DFT results

rhombohedral Al3Ga4P2As5 [#160], In incorporated on the Ga sublattice (In_Ga) (site 3 of 4), 1/12 substitution by SCAN+rVV10 (remark: doubtful: it includes the strain energy of another functional's geometry) => energy of substitution 0.36 eV
(100) tetragonal Sr4SbTe2Cl surface [#139], slab thickness = 13.0 Å by GGA-PBEsol => VBM depth below vacuum 3.78 eV
(100) tetragonal TiHfSi surface [#129], slab thickness = 11.2 Å by HSE => density of states within about 0.2 eV of the Fermi energy 0.787 states/eV per atom
hexagonal HCoOCl [#186] by r²SCAN+rVV10 (remark: doubtful: it includes the strain energy of another functional's geometry) => heat of formation -1.10 eV atom⁻¹